Simulation summary

Task: estimate the GGA-PBEsol result for PdTiSi (space group F4̄3m).
Answer: density 6.175 g/cm³, mean distance to the nearest neighbour 2.516 Å, lattice constant a 5.810 Å and mean distance from the Ti site to its 4 nearest neighbours 2.516 Å